Calculations on Ga on Si's site next to Zn on Si's site in diamond cubic Si [Fd-3m] (charge 0, spin 1/2, about Cs symmetry) with DD-PBE0 on HSE06 geometries (remark: probably depends on the cell's size) yield a spin population summed over all Ga atoms of 0.01 electrons, a spin population summed over all Si atoms of 0.91 electrons and a spin population summed over all Zn atoms of 0.08 electrons. Calculations on a Mg–Zn defect pair (Mg_Zn–Zn_Ga) in monoclinic GaInO4Zn [No. 10] (Ga/Zn row ordering, 0 charge state, spin-1/2, near-C1 symmetry) with r2SCAN on HSE06 geometries yield a spin population summed over all Ga atoms of -0.01 electrons, a spin population summed over all In atoms of 0.00 electrons, a spin population summed over all Mg atoms of -0.01 electrons, a spin population summed over all O atoms of 0.96 electrons and a spin population summed over all Zn atoms of 0.06 electrons. With r2SCAN on HSE06 geometries, we obtain for a Ga antisite on the N site in wurtzite GaN [No. 186] (Q = -1, S = 1/2, point group ~Cs) a spin population summed over all Ga atoms of 0.65 electrons and a spin population summed over all N atoms of 0.35 electrons. Calculations on a Ga interstitial in zinc-blende GaP (charge state +2, total spin 1/2, approximate point group Td (-43m)) with r2SCAN on HSE06 geometries yield a spin population summed over all Ga atoms of 0.61 electrons and a spin population summed over all P atoms of 0.39 electrons. With DD-PBE0 on HSE06 geometries, we obtain for a Si–O defect pair (Si_Ga–O_i) in beta-Ga2O3 [No. 12] (S = 1/2 center of charge 0 and roughly C1 symmetry, on the Ga site coordinated by 4 O at 1.84 Å on average) (remark: this charge is never the stable one) a spin population summed over all Ga atoms of -0.02 electrons, a spin population summed over all O atoms of 1.03 electrons and a spin population summed over all Si atoms of -0.01 electrons. With HSE06 hybrid DFT, we obtain for Ga replacing Si in alpha-quartz O2Si [No. 154] (defect charge 0, electron spin 1/2, point symmetry ~C1) (remark: HSE06, which gave the structure, may spread the hole too far) a spin population summed over all Ga atoms of -0.01 electrons, a spin population summed over all O atoms of 1.02 electrons and a spin population summed over all Si atoms of -0.01 electrons. With PBEsol on HSE06 geometries, we obtain for a Ga–vacancy defect pair (Ga_Zn–Va_Zn) in wurtzite OZn (defect charge 0, electron spin 1/2, point symmetry ~C1) a spin population summed over all Ga atoms of 0.00 electrons, a spin population summed over all O atoms of 0.87 electrons and a spin population summed over all Zn atoms of 0.13 electrons.